Calculated properties

At the r2SCAN+U level, VO(AsO4) (vanadyl arsenate) (P4/n, no. 85) shows a magnetic moment of 0.0 μB per atom.